Compound	Space group	Case	Theory	Shortest interatomic distance to Hf in the bulk crystal [Å]	Löwdin charge of Hf in the bulk [e]
Nb	Im$\bar{3}$m	substitutional Hf on the Nb site at the 1/2⟨111⟩ edge dislocation, Burgers vector 1/2⟨111⟩, line along ⟨112⟩, glide plane (110), one defect per 8.0 Å of line	GGA-PBEsol	2.89	-0.03